Computed values

## SiI₃CH₃* on TiSi₂(131) (C54 phase, Si/Ti termination, cell with a < b < c)
rev-vdW-DF2 results
remark: an adsorbate has partly split; some starts fell apart, so it may be short-lived
shortest bond from adsorbate Si to surface Ti: 2.67 Å
shortest bond from adsorbate I to surface Ti: 2.77 Å
shortest bond from adsorbate I to surface Si: 2.87 Å
C-H bond length within the adsorbate: 1.10 Å
C-Si bond length within the adsorbate: 1.91 Å
longest Si-I bond length within the adsorbate: 3.08 Å